formula & symmetry & system & observed & method & remark & calculated lowest direct bandgap [eV] \\
\hline
zinc-blende ZnO & - & -4.5% biaxial strain in the (110) plane & unstrained ZnO (zinc blende, F-43m): band gap = 3.27 eV & PBE0@PBE & - & 3.134 \\
Na2Nb2O3S3 & R3 & - & - & hybrid DFT (HSE06) & - & 2.098 \\
Ag2CO3 & C2/m & at 5 GPa & - & HSE06@PBE & - & 1.938 \\
zinc-blende SiGe & - & +3.6% shear strain between [110] and [001] & - & DFT (r2SCAN) & - & 1.789 \\
CdHgS2 & Pmn21 & - & - & DFT (PBE) & - & 0.190 \\
Al3GaSe6 & R3 & - & - & DFT (r2SCAN) & - & 1.388 \\
In2GaAlO6 & P-6m2 & +1.6% uniaxial strain along [0001] & - & GW (G0W0@PBE) & - & 3.274 \\
Cs2YAuCl6 & Fm-3m & on the lattice of Rb2YAuCl6 & - & DFT (PBE) & - & 2.522 \\
CdZnGeO4 & Imma & +1.5% biaxial strain in the (010) plane & - & r2SCAN0 & - & 3.775 \\
GeSi2O6 & C2 & +2% biaxial strain in the (001) plane & - & DFT (r2SCAN) & - & 5.365 \\
Pb2MoWO8 & I-4 & -3% uniaxial strain along [110] & - & GLLB-SC & - & 4.102 \\
tellurium (Te) & P3121 & - & band gap = 0.33 eV & DFT (PBE) & doubtful: the gap is so narrow that the bands may be crossed or inverted & 0.051 \\